Compound & Space group & System & Method & Remark & Quadrupole coupling constant e²qQ/h of ⁹⁵Mo [MHz] \\
\hline
4H-SiC & P6$_3$mc & Mo in an interstitial position (Mo$_\text{i}$), 4H polytype, charge +2, spin 1, about Cs symmetry, nucleus: Mo with 6 C at 2.13 to 2.30 Å and 6 Si at 2.20 to 2.57 Å, part of the defect and with the most spin & r2SCAN on HSE06 geometries & not checked against measurements; the ground state is unsure & -3.19 \\